DFT results

1. reaction Al(CH3)* → Al* + CH3* on Al-terminated γ-TiAl(110): r2SCAN+rVV10//rev-vdW-DF2 (remark: this method puts whole depositions too far uphill; the slab's lower magnetic state isn't used) ΔrE for separately adsorbed species 1.29 eV